DFT results

According to DFT (r2SCAN), HfPt2Ni (space group I4/mmm) has an elastic Debye temperature of 316.2 K.
According to DFT-PBEsol, monoclinic Ta6Ti2Zr (space group C2/m) has an elastic Debye temperature of 237.2 K.
At the DFT-PBEsol level, tetragonal AlK2H5 (space group P4/mmm) shows an elastic Debye temperature of 431.4 K.
At the DFT-PBEsol level, orthorhombic Mo3Cr2Nb3 (space group Immm) shows an elastic Debye temperature of 441.8 K.
At the DFT-PBEsol level, monoclinic TiWCa2O6 (space group C2/m) shows an elastic Debye temperature of 546.7 K.
At the DFT-PBEsol level, Sc2Zn (space group I4/mmm) shows an elastic Debye temperature of 378.7 K.
According to hybrid DFT (HSE06), Sr4ZnCdSi4O2S12 (space group P-4) has an elastic Debye temperature of 268.9 K.
At the PET-OMAD-S (machine-learned potential) level, K2PdS2 (space group Cmc21) shows an elastic Debye temperature of 237.1 K.
At the DFT-PBEsol level, tetragonal AlCrLu2O6 (space group P4/mmm) (remark: not the ground state) shows an elastic Debye temperature of 555.5 K.
At the DFT-PBEsol level, TiPt3Ag2 (space group Cmmm) shows an elastic Debye temperature of 300.3 K.
At the DFT (r2SCAN) level, orthorhombic TlRb2Br3 (space group Immm) (in the K2TlBr3 lattice) shows an elastic Debye temperature of 129.3 K.
According to DFT-PBEsol, AlB2-type TaB2 (space group P6/mmm) has an elastic Debye temperature of 652.2 K. As measured, it has a Debye temperature of 545 K.
At the DFT-PBEsol level, rhombohedral BiTlS2 (space group R3m) shows an elastic Debye temperature of 177.8 K.
At the DFT-PBEsol level, orthorhombic Ag2Rh2Ca3SrN2 (space group Fmmm) shows an elastic Debye temperature of 333.3 K.
At the GFN1-xTB (tight binding) level, tetragonal AlB4N5 (space group I-4m2) shows an elastic Debye temperature of 1402 K.
According to DFT-PBEsol, monoclinic IrCo2Mn3Si6 (space group C2/m) has an elastic Debye temperature of 529.7 K.
According to DFT-PBEsol, orthorhombic NiS2 (space group Pnnm) has an elastic Debye temperature of 402.5 K.
At the DFT-PBEsol level, rhombohedral ScMgS2 (space group R-3m) shows an elastic Debye temperature of 539.9 K.
At the DFT (r2SCAN) level, rhombohedral TaLaP2 (space group R-3m) shows an elastic Debye temperature of 363.2 K.
According to DFT-PBEsol, monoclinic Al3Cu2CoHfScLi (space group Pm) has an elastic Debye temperature of 359.7 K.
At the WC level, tetragonal AlHg2LiSe4 (space group I-4) shows an elastic Debye temperature of 170.3 K.
At the DFT-PBEsol level, Ti2Co2Al (space group Immm) shows an elastic Debye temperature of 447.0 K.
According to DFT-PBEsol, monoclinic Nb7Ta2 (space group C2/m) (at 2 GPa) has an elastic Debye temperature of 252.6 K.
At the DFT (r2SCAN) level, orthorhombic Al4GaPAs4 (space group Imm2) (in the InAl4PAs4 lattice) shows an elastic Debye temperature of 409.3 K.